Crystal  Case  Theory  Remark  Bond dissociation energy at 0 K [eV]
gas-phase dissociation SiH(NEt2) → Si(NEt2) + H  -  r²SCAN-D4//ωB97X-D3(BJ)  not checked against measurements  3.07
F atom loss from gaseous GeF3Cl to form GeF2Cl  -  r²SCAN-D4//ωB97X-D3(BJ)  not checked against measurements  5.12
the gas-phase dissociation OAc → CO2 + CH3  parent molecule: the neutral radical of the acetato ligand  B2GP-PLYP-D3(BJ)//ωB97X-D3(BJ)  not checked against measurements  -0.70
the gas-phase dissociation Sc(OMe)2 → Sc(OMe) + OCH3  -  B2GP-PLYP-D3(BJ)//ωB97X-D3(BJ)  not checked against measurements; spin-contaminated  4.71
the gas-phase dissociation IrCl(CO)2 → IrCl(CO) + CO  -  r²SCAN-D4//ωB97X-D3(BJ)  not checked against measurements; includes a large, rough spin-orbit shift  2.92
H atom loss from gaseous ReH4 to form ReH3  -  r²SCAN-D4//ωB97X-D3(BJ)  not checked against measurements; a ground state's spin is unsure  2.86
gas-phase dissociation GeCl3(OEt) → GeCl2(OEt) + Cl  -  B2GP-PLYP-D3(BJ)//ωB97X-D3(BJ)  not checked against measurements  3.87
gas-phase dissociation Hf(NMe2)(OH)2 → Hf(OH)2 + NMe2  -  CCSD(T)//ωB97X-D3(BJ)  not checked against measurements  3.70
gas-phase dissociation AlMe3(CO) → AlMe2(CO) + CH3  -  PBE0-D3(BJ)//ωB97X-D3(BJ)  not checked against measurements  2.79
the gas-phase dissociation c-C4H3F5 → C4H3F4 (SMILES F[C]1CC(F)C1(F)F) + F  parent molecule: 1,1,2,2,3-pentafluorocyclobutane  B2GP-PLYP-D3(BJ)//ωB97X-D3(BJ)  not checked against measurements  4.98
gas-phase dissociation APTES → CH3CH2OSi(CH2CH2)(OCH2CH3)2 + CH2NH2  parent molecule: (3-aminopropyl)triethoxysilane  B2GP-PLYP-D3(BJ)//ωB97X-D3(BJ)  not checked against measurements  3.28
gas-phase dissociation AlMe3(NH3) → AlMe2(NH3) + CH3  -  B2GP-PLYP-D3(BJ)//ωB97X-D3(BJ)  not checked against measurements  3.61
gas-phase dissociation Mo(NtBu)2H2 → Mo(NtBu)2H + H  -  B2GP-PLYP-D3(BJ)//ωB97X-D3(BJ)  not checked against measurements  3.13
H atom loss from gaseous RuH2 to form RuH  -  ωB97M-V//ωB97X-D3(BJ)  not checked against measurements  2.62
Cl atom loss from gaseous GeCl3I to form GeCl2I  -  PBE0-D3(BJ)//ωB97X-D3(BJ)  not checked against measurements  3.60
cleavage of the GaCl2–GeH3 bond in gas-phase Ga(GeH3)Cl2  -  CCSD(T)//ωB97X-D3(BJ)  not checked against measurements  2.88
the gas-phase dissociation AsH2(SH) → AsH2 + SH  -  ωB97M-V//ωB97X-D3(BJ)  not checked against measurements  2.54
gas-phase dissociation Ti(NH2)2(NMe2)2 → Ti(NH2)(NMe2)2 + NH2  -  B2GP-PLYP-D3(BJ)//ωB97X-D3(BJ)  not checked against measurements  3.91
F atom loss from gaseous ReF3 to form ReF2  -  PBE0-D3(BJ)//ωB97X-D3(BJ)  not checked against measurements  4.53
Br atom loss from gaseous NiBr2 to form NiBr  -  B2GP-PLYP-D3(BJ)//ωB97X-D3(BJ)  not checked against measurements  2.63
the gas-phase dissociation Ir(Me-amd)(C2H4) → Ir(C2H4) + Me-amd  Me-amd: N,N'-dimethylacetamidinato  ωB97M-V//ωB97X-D3(BJ)  not checked against measurements  3.59
gas-phase dissociation Ru(Me-amd)(CO)2 → Ru(CO)2 + Me-amd  Me-amd: N,N'-dimethylacetamidinato  r²SCAN-D4//ωB97X-D3(BJ)  not checked against measurements  3.91
gas-phase dissociation GeHEt2 → GeHEt + C2H5  -  B2GP-PLYP-D3(BJ)//ωB97X-D3(BJ)  not checked against measurements  1.97
gas-phase dissociation In(OiPr)3 → In(OiPr)2 + OiPr  -  B2GP-PLYP-D3(BJ)//ωB97X-D3(BJ)  not checked against measurements  3.16
gas-phase dissociation ZnMe(OtBu) → ZnMe + OtBu  -  PBE0-D3(BJ)//ωB97X-D3(BJ)  not checked against measurements  3.65
gas-phase dissociation AlMe2(CH2tBu) → AlMe(CH2tBu) + CH3  -  ωB97M-V//ωB97X-D3(BJ)  not checked against measurements  3.63
the gas-phase dissociation SnBr3 → SnBr2 + Br  -  r²SCAN-D4//ωB97X-D3(BJ)  not checked against measurements  1.64
cleavage of the CF3–CO bond in gas-phase CF3CO  parent molecule: trifluoroacetyl radical  B2GP-PLYP-D3(BJ)//ωB97X-D3(BJ)  not checked against measurements  0.24
gas-phase dissociation WCl5(NHMe) → WCl4(NHMe) + Cl  -  r²SCAN-D4//ωB97X-D3(BJ)  not checked against measurements  2.32
H atom loss from gaseous TiHF to form TiF  -  ωB97M-V//ωB97X-D3(BJ)  not checked against measurements  2.85
gas-phase dissociation PH2(iPr) → PH2 + iPr  -  B2GP-PLYP-D3(BJ)//ωB97X-D3(BJ)  not checked against measurements  2.74
gas-phase dissociation PH2Me → PH2 + CH3  -  B2GP-PLYP-D3(BJ)//ωB97X-D3(BJ)  not checked against measurements  2.92